Calculated properties

Formula & Space group & Method & Result \\
\hline
monoclinic Li$_{2}$CoO$_{3}$ & C2/m, No. 12 & r2SCAN+U & distance to the convex hull 0.0 meV per atom; D$_{calc}$ 4.20 g/cc \\
cubic ZnCoAl$_{4}$O$_{8}$ & F$\bar{4}$3m, No. 216 & r2SCAN+U & EFG asymmetry (Al) 0.00; Al quadrupolar coupling constant C$_{Q}$ (absolute value) 3.28 MHz; highest-frequency Al NQR line 0.984 MHz \\